{"formula": "ScAl", "sg": "Pm-3m", "case": "Ta-for-Sc substitution, chemical potentials bounded by the elemental phases or spontaneous vacancy formation, competing compounds not considered", "xc": "optB86b-vdW on r²SCAN geometries", "remark": "not checked against measurements", "solution energy (Sc-rich, Ta from bulk Ta) [eV]": 1.44, "solution energy (Al-rich, Ta from bulk Ta) [eV]": 0.48}
{"formula": "Ni3Al", "sg": "Pm-3m", "case": "I bound to the Al vacancy, relative to the defect-free crystal, I adjacent to 12 Ni, HI as I source and H2 as by-product, pure Al as reservoir for the removed Al", "xc": "PBEsol on rescaled r²SCAN geometries", "remark": "not checked against measurements; run without spin, though r2SCAN would give the crystal moments", "solution energy (without zero-point energy) [eV]": 3.17, "solution energy (with zero-point energy from r2SCAN) [eV]": 3.18}
{"formula": "NiSi2", "sg": "Fm-3m", "case": "Bi-for-Ni substitution, chemical potentials bounded by the elemental phases or spontaneous vacancy formation, competing compounds not considered", "xc": "optB86b-vdW on r²SCAN geometries", "remark": "not checked against measurements", "solution energy (Ni-rich, Bi from bulk Bi) [eV]": 6.65, "solution energy (Si-rich, Bi from bulk Bi) [eV]": 5.67}
{"formula": "IrSi", "sg": "Pnma", "case": "Zn at an interstitial site", "xc": "PBEsol on r²SCAN geometries", "remark": "not checked against measurements", "solution energy (against bulk Zn) [eV]": 2.20}
{"formula": "TiN", "sg": "Fm-3m", "case": "In at an interstitial site", "xc": "RPBE on r²SCAN geometries", "remark": "not checked against measurements; it pushes an atom of Ti off its site", "solution energy (against bulk In) [eV]": 14.01}
{"formula": "Ta2N", "sg": "P-31m", "case": "C bound to the Ta vacancy, C in a 5Ta shell, host N pushed off the lattice, vacancy formation included, diamond and pure Ta as reservoirs", "xc": "PBEsol on rescaled r²SCAN geometries", "remark": "not checked against measurements", "solution energy (without zero-point energy) [eV]": 2.31}
{"formula": "TiSi", "sg": "Pnma", "case": "Hf-for-Ti substitution", "xc": "r2SCAN meta-GGA", "remark": "not checked against measurements", "solution energy (against bulk Hf and bulk Ti) [eV]": 0.07}
{"formula": "extra Mg atom in amorphous SiOₓ with x = 1.75", "case": "in the 0 charge state, mean over the most stable site of each cell", "xc": "r²SCAN+rVV10 on r²SCAN geometries", "remark": "not checked against measurements; the glass is a bond-switching model", "solution energy (against bulk Mg) [eV]": 0.67, "solution energy (against a free Mg atom) [eV]": -1.14}
{"formula": "TiB2", "sg": "P6/mmm", "case": "Be-for-Ti substitution", "xc": "PBEsol on r²SCAN geometries", "remark": "not checked against measurements; may not be converged with the cell's size", "solution energy (against bulk Be and bulk Ti) [eV]": 4.43}
{"formula": "an extra Rh atom in amorphous La2Si2O7", "case": "charge +2, Fermi level at mid-gap, mean over cells' lowest sites", "xc": "DD-PBE0 on r²SCAN geometries", "remark": "not checked against measurements; a learned potential made the glass; the glass settled further in some cells", "solution energy (against a free Rh atom) [eV]": -2.57}
{"formula": "an extra Ag atom in amorphous Zr2Al2O7", "case": "charge -1, Fermi level at mid-gap, mean over cells' lowest sites", "xc": "DD-PBE0 on r²SCAN geometries", "remark": "not checked against measurements; a learned potential made the glass; charge or spin leaves the guest in some cells", "solution energy (against a free Ag atom) [eV]": 2.28}
{"formula": "ZrB2", "sg": "P6/mmm", "case": "Be-for-B substitution, chemical potentials bounded by the elemental phases or spontaneous vacancy formation, competing compounds not considered", "xc": "optB86b-vdW on r²SCAN geometries", "remark": "not checked against measurements; may not be converged with the cell's size", "solution energy (Zr-rich, Be from bulk Be) [eV]": -0.69, "solution energy (B-rich, Be from bulk Be) [eV]": 0.89}